Compound, Space group, Case, Functional, Remark, Result, lab value
(102) ZnSnBi2 surface, No. 122, -, r2SCAN, -, surface energy 0.44 J/m2, -
BaBS3, No. 14, -, r2SCAN, -, shear modulus 13 GPa; Young's modulus 34 GPa, -
Ca5ZnO6, No. 12, -, a search for surface states (r2SCAN), may differ on a face or cut of like energy, calculated reach of empty surface states into the gap 0.66 eV; calculated reach of filled surface states into the gap 0.16 eV; calculated part of the gap that surface states fill 0.82 eV, -
Mg3TeO6, No. 148, -, r2SCAN+rVV10, -, density 4.50 g/cm³; energy above competing phases -46 meV/atom; cohesive energy 4.90 eV/atom, "density 4.47 g/cm³ (rhombohedral Mg3TeO6 type, X-ray density)"
Pr2Ni2Tl, Cmmm, (010) surface, r2SCAN, -, adsorption energy of F by r2SCAN -2.523 eV, -
GeSe2, Fdd2, -, r2SCAN+rVV10, -, density 4.38 g/cm³; energy above competing phases 11 meV/atom; cohesive energy 3.44 eV/atom, GeSe2 (orthorhombic): density 4.345 g/cm³; GeSe2 (phase not stated): cohesive energy 3.14 eV per atom (heats of formation)
Mg3UN4, No. 13, -, HSE06, -, calculated band gap 2.75 eV, -
(110) sphalerite-type CdSe surface, -, -, r2SCAN, -, surface energy 0.37 J/m2, -
Y2Ir3Al, No. 166, -, r2SCAN, -, shear modulus 69 GPa; Young's modulus 183 GPa, -
Sn5SbTe4, I4/m, -, r2SCAN+rVV10, -, surface energy of the lowest termination of the easiest face 0.35 J/m²; work function of the lowest termination of the easiest face 4.42 eV, -
Yb2Zn17, R-3m, -, r2SCAN, -, energy of formation -0.24 eV/atom, -
Fe3Ir5, No. 65, -, r2SCAN, -, density 17.27 g/cm³; energy above competing phases 40 meV/atom; cohesive energy 6.30 eV/atom; states at Fermi level 0.82 per eV per atom, -
CaGeF6, Fm-3m, (100) surface, r2SCAN, -, ionization energy 9.55 eV, -
Sc3Zn3N, Fd-3m, (211) surface, r2SCAN, -, surface energy 1.62 J/m2, -
elpasolite Cs2LiLaCl6, -, -, HSE06, -, calculated band gap 6.32 eV, -
Bi2S, No. 164, -, r2SCAN+rVV10, -, density 8.34 g/cm³; energy above competing phases 40 meV/atom; cohesive energy 2.94 eV/atom; states at Fermi level 0.06 per eV per atom, -